Calculated properties

Formula; Space group; Theory; Remark; Enthalpy of mixing ΔH_mix from the P3m1 end members ZnSiN2 and MgSiN2 [meV per atom]
MgZn2Si3N6; P31m; HSE06+D3(BJ); doubtful: it includes the strain energy of another functional's geometry; -7.664